First-principles data

r2SCAN+rVV10 run on α-cristobalite SiO2(101) with 4.9 single silanols per nm², band of the rock of CH3 bonded to N (the highest in wavenumber of 3 such; 3 modes per cell) at the reacting site before the step O-Mo(NMe2)3* → O-MoH(NMe2)2* + MeN=CH2 (earlier: Mo(NMe2)4 binds at O-H and loses NMe2 as HNMe2), 1.6 nm² cell (remark: such values missed their lab check in r2SCAN+rVV10) finished: harmonic wavenumber of the band's lowest mode = 1249 cm-1, harmonic wavenumber of the band's highest mode = 1262 cm-1
r2SCAN+rVV10 run on Ge(111) with 100% of its topmost atoms present as Ge–H (one H each), band of the rock of CH3 bonded to Si (the highest in wavenumber of 3 such; 3 modes per cell) at the reacting site after the step Ge-H* + SiMe3(NMe2) → Ge-SiMe3* + HNMe2, 1.2 nm² cell (remark: the product may have lower forms) finished: harmonic wavenumber of the band's lowest mode = 848 cm-1, harmonic wavenumber of the band's highest mode = 857 cm-1